## CsSm5Te8 [C2/m]
r²SCAN+rVV10 results
heat of formation: -1.67 eV atom⁻¹

## Al8GeO14 [Pmc21, orthorhombic]
r²SCAN results
heat of formation: -3.02 eV atom⁻¹

## LuRhGe [Pnma, orthorhombic]
r²SCAN+rVV10 results
heat of formation: -1.06 eV atom⁻¹

## L12 CrPd3
r²SCAN results
heat of formation: -0.16 eV atom⁻¹

## Mn3GaC [Pm-3m, cubic]
r²SCAN results
heat of formation: -0.16 eV atom⁻¹

## ScMoO4 [P-1], no spin
HSE results
heat of formation: -2.63 eV atom⁻¹

## Ag3Rh2IrS6 [C2/m, monoclinic]
r²SCAN results
heat of formation: -0.44 eV atom⁻¹

## SnHPO3 [Cc, monoclinic]
r²SCAN+rVV10 results
heat of formation: -1.67 eV atom⁻¹

## In2Si2O7 [C2/m]
r²SCAN+rVV10 results
heat of formation: -2.56 eV atom⁻¹

## CuZnAuSnSe4 [I-4, tetragonal]
r²SCAN+rVV10 results
heat of formation: -0.35 eV atom⁻¹

## Ga2Sn2O7 [P21/c, monoclinic]
r²SCAN+rVV10 results
heat of formation: -1.77 eV atom⁻¹

## Ta4NbV3 [Pmmm, orthorhombic]
r²SCAN results
heat of formation: 0.00 eV atom⁻¹

## Ba3CaO4 [Amm2]
r²SCAN results
heat of formation: -2.77 eV atom⁻¹

## Sc2InS4 [Fd-3m, cubic]
r²SCAN results
heat of formation: -1.71 eV atom⁻¹

## Ti5Mn4Cu [P4/mmm]
r²SCAN results
heat of formation: -0.12 eV atom⁻¹

## ZrHg7As16 [C2, monoclinic]
r²SCAN+rVV10 results
heat of formation: 0.06 eV atom⁻¹